First-principles data

formula & space group & case & functional & remark & result \\
\hline
monoclinic HfO2 & - & oxygen vacancy paired with the hydrogen interstitial (V_O–H_i), O sublattice position coordinated by 4 Hf atoms, mean separation 2.20 Å, total spin magnetization 1 μB (charge state 0), 0 μB (charge state -1), metastable state of the 0 defect & DFT-HSE06 & one charge is never the lowest (negative U); such energies were too low in their lab check & vertical optical ionization energy, electron to the conduction band, initial charge state -1 2.57 eV \\
ordered Hf0.5Zr0.5O2 & Pc, monoclinic & scandium atom occupying a hafnium lattice site paired with an oxygen vacancy (Sc_Hf–V_O), O site, CN = 2 Hf + 1 Zr, ⟨d⟩ = 2.11 Å, M = 1 μB (q = +2) and 0 μB (q = +1) & DFT-HSE06 & the host also self-traps holes; such energies were too low in their lab check & vertical excitation energy from the VBM to the defect level, initial charge state +2 1.77 eV \\
anatase (TiO2) & - & copper atom occupying a titanium lattice site (Cu_Ti), overall spin moment 3 μB when the defect charge is 0, 2 μB when it is -1 & HISS & the same atoms are lower as another defect; the host also self-traps holes; such values missed their lab check & vertical excitation energy from the VBM to the defect level, initial charge state 0 2.51 eV \\
zircon-type HfSiO4 & - & antisite silicon on the hafnium sublattice (Si_Hf), overall spin moment 0 μB when the defect charge is 0, 1 μB when it is -1 & DFT-r2SCAN & such energies were too low in their lab check & vertical optical ionization energy, electron to the conduction band, initial charge state -1 3.78 eV; vertical transition energy for radiative hole capture, initial charge state -1 2.21 eV \\
quartz (SiO2) & P3221, trigonal & oxygen vacancy paired with the hydrogen interstitial (V_O–H_i), overall spin moment 0 μB when the defect charge is +3, 1 μB when it is +2 & DFT-r2SCAN & one charge is never the lowest (negative U); the pair isn't bound at some charges; an unsure charge correction; such energies were too low in their lab check & vertical optical ionization energy, electron to the conduction band, initial charge state +2 6.32 eV; vertical transition energy for radiative hole capture, initial charge state +2 0.29 eV \\
β-Si3N4 & - & aluminum atom occupying a silicon lattice site paired with a carbon atom occupying a silicon lattice site (Al_Si–C_Si), overall spin moment 0 μB when the defect charge is -1, 1 μB when it is -2 & DFT-r2SCAN & the pair isn't bound at some charges; such energies were too low in their lab check & vertical optical ionization energy, electron to the conduction band, initial charge state -2 2.30 eV; vertical transition energy for radiative hole capture, initial charge state -2 2.69 eV \\
θ-Al2O3 & - & silicon atom occupying an aluminum lattice site (Si_Al), 4-fold O-coordinated Al site, mean distance 1.77 Å, total magnetic moment 0 μB for q = +1 and 1 μB for q = 0 & HISS & one charge is never the lowest (negative U); such values missed their lab check & vertical optical ionization energy, electron to the conduction band, initial charge state 0 3.59 eV; vertical transition energy for radiative hole capture, initial charge state 0 4.25 eV \\
cadmium telluride (CdTe) & - & antimony atom occupying a cadmium lattice site (Sb_Cd), overall spin moment 0 μB when the defect charge is +1, 1 μB when it is 0 & HISS & such values missed their lab check & vertical optical ionization energy, electron to the conduction band, initial charge state 0 1.18 eV; vertical transition energy for radiative hole capture, initial charge state 0 0.67 eV \\
Si2N2O & Cmc21 & Sb on Si's site, net spin 1 μB at charge -2 and 0 μB at charge -3, in a metastable form at charge -3 & HISS & one charge is never the lowest (negative U); the same atoms are lower as another defect; such values missed their lab check & vertical optical ionization energy, electron to the conduction band, initial charge state -3 2.64 eV; vertical transition energy for radiative hole capture, initial charge state -3 4.79 eV \\
monoclinic ZrO2 & P21/c, monoclinic & iridium atom occupying a zirconium lattice site (Ir_Zr), overall spin moment 4 μB when the defect charge is +3, 3 μB when it is +2 & DFT-HSE06 & the spin is unsure; the host also self-traps holes; such energies were too low in their lab check & vertical excitation energy from the VBM to the defect level, initial charge state +3 1.48 eV \\
hexagonal La2O3 & - & nitrogen atom occupying an oxygen lattice site (N_O), N↑ − N↓ equivalent to 1 μB at q = +4 and 2 μB at q = +3, higher-lying local minimum at q = +4 & HISS & may be a broken-symmetry spin state; one charge is never the lowest (negative U); the host also self-traps holes; such values missed their lab check & vertical excitation energy from the VBM to the defect level, initial charge state +4 1.87 eV \\
monoclinic Ga2O3 & - & calcium atom occupying a gallium lattice site paired with an oxygen vacancy (Ca_Ga–V_O), O site with 3 Ga neighbours at a mean 1.91 Å and Ga site with 6 O neighbours at a mean 2.00 Å, magnetic moment 0 μ_B at q = +1 and 1 μ_B at q = 0 & HISS & one charge is never the lowest (negative U); such values missed their lab check & vertical optical ionization energy, electron to the conduction band, initial charge state 0 3.40 eV \\
aluminum arsenide (AlAs) & - & vanadium atom occupying an aluminum lattice site, overall spin moment 2 μB when the defect charge is 0, 3 μB when it is -1 & DFT-r2SCAN & such energies were too low in their lab check & vertical optical ionization energy, electron to the conduction band, initial charge state -1 0.39 eV; vertical transition energy for radiative hole capture, initial charge state -1 1.42 eV; vertical excitation energy from the VBM to the defect level, initial charge state 0 1.78 eV \\
indium gallium zinc oxide (InGaZnO4) & P2/m, monoclinic & tungsten atom occupying an indium lattice site paired with the oxygen self-interstitial (W_In–O_i), cation-ordered model, 6-fold O-coordinated In site, mean neighbour distance 2.19 Å, spin moment 0 μB at charge +1 and 1 μB at charge 0, higher-energy local minimum at charge +1 & HISS & such values missed their lab check & vertical optical ionization energy, electron to the conduction band, initial charge state 0 2.02 eV; vertical transition energy for radiative hole capture, initial charge state 0 2.03 eV \\
bixbyite Y2O3 & - & zinc atom occupying an yttrium lattice site (Zn_Y), 6-fold O-coordinated Y site, mean distance 2.28 Å, total magnetic moment 0 μB for q = -1 and 1 μB for q = -2 & DFT-HSE06 & it has rearranged away from the named sites; one charge is never the lowest (negative U); such energies were too low in their lab check & vertical optical ionization energy, electron to the conduction band, initial charge state -2 1.85 eV \\
α-quartz GeO2 & P3121, trigonal & magnesium atom occupying a germanium lattice site (Mg_Ge), N↑ − N↓ equivalent to 0 μB at q = 0 and 1 μB at q = -1, higher-lying local minimum at q = -1 & HISS & it has rearranged away from the named sites; such values missed their lab check & vertical optical ionization energy, electron to the conduction band, initial charge state -1 3.40 eV; vertical transition energy for radiative hole capture, initial charge state -1 3.52 eV \\
3C-SiC & F-43m, cubic & rhodium atom occupying a silicon lattice site (Rh_Si), overall spin moment 1 μB when the defect charge is 0, 2 μB when it is -1 & DD-r²SCAN & such values missed their lab check & vertical optical ionization energy, electron to the conduction band, initial charge state -1 0.57 eV; vertical transition energy for radiative hole capture, initial charge state -1 2.03 eV \\
diamond cubic Si & Fd-3m & Au on Si's site next to N on Si's site, net spin 2 μB at charge 0 and 1 μB at charge -1 & DFT-r2SCAN & the spin is unsure; such energies were too low in their lab check & vertical optical ionization energy, electron to the conduction band, initial charge state -1 0.37 eV; vertical transition energy for radiative hole capture, initial charge state -1 0.40 eV \\
wurtzite BeO & P63mc, hexagonal & boron atom occupying a beryllium lattice site (B_Be), overall spin moment 0 μB when the defect charge is +1, 1 μB when it is 0 & HISS & one charge is never the lowest (negative U); such values missed their lab check & vertical optical ionization energy, electron to the conduction band, initial charge state 0 5.99 eV; vertical transition energy for radiative hole capture, initial charge state 0 4.86 eV \\
wurtzite ZnO & P63mc & Cu on Zn's site next to a vacancy of O, net spin 0 μB at charge +1 and 1 μB at charge 0 & DD-r²SCAN & a lower electronic state was found; one charge is never the lowest (negative U); such values missed their lab check & vertical optical ionization energy, electron to the conduction band, initial charge state 0 3.34 eV \\
gallium arsenide (GaAs) & - & silicon atom occupying an arsenic lattice site paired with an arsenic vacancy (Si_As–V_As), N↑ − N↓ equivalent to 1 μB at q = -1 and 0 μB at q = -2, higher-lying local minimum at q = -1 & DD-r²SCAN & one charge is never the lowest (negative U); the pair isn't bound at some charges; such values missed their lab check & vertical optical ionization energy, electron to the conduction band, initial charge state -2 0.88 eV; vertical transition energy for radiative hole capture, initial charge state -2 0.46 eV \\